Computed values

At the PET-MAD-S 1.6 (machine-learned potential) level, Sc2Ag2Cu2MgIn [P-4m2] shows a bulk modulus of 85 GPa.
According to MACE-MPA-0 (machine-learned potential), trigonal intermetallic Ag₃In₂ [P3̄m1] has a bulk modulus of 57 GPa.
At the GGA-PBEsol level, tetragonal intermetallic CeLi₂In [P4/mmm] shows a bulk modulus of 33 GPa.
According to r²SCAN, tetragonal intermetallic ZrFe₂In [P4/mmm] (remark: doubtful: it relaxed to a cell whose proportions differ from the given one's by over 8%) has a bulk modulus of 101 GPa.
At the r²SCAN level, rhombohedral intermetallic Sc₄Ag₂NiAl [R3̄m] shows a bulk modulus of 93 GPa.
According to PET-MAD-S 1.6 (machine-learned potential), tetragonal InGa₂AlSb₄ (indium gallium aluminum antimonide) [P4̄2m] has a bulk modulus of 46 GPa.
According to MACE-MPA-0 (machine-learned potential), tetragonal LiCd₂GaSe₄ (lithium cadmium gallium selenide) [I4̄] has a bulk modulus of 36 GPa.
At the SevenNet-0 (machine-learned potential) level, triclinic Cu₂Mo₂O₇ (copper molybdenum oxide) [P1̄] shows a bulk modulus of 58 GPa.
At the HSE level, trigonal ZrPd₂O₆ (zirconium palladium oxide) [P3̄1m] shows a bulk modulus of 227 GPa.
At the GGA-PBEsol level, hexagonal HgZnSe₂ (mercury zinc selenide) [P6₃mc] shows a bulk modulus of 56 GPa.
At the MACE-MPA-0 (machine-learned potential) level, monoclinic HAlTeO₅ [C2/c] shows a bulk modulus of 65 GPa.
At the GGA-PBEsol level, Cu3PSe4 [I-42m] shows a bulk modulus of 76 GPa.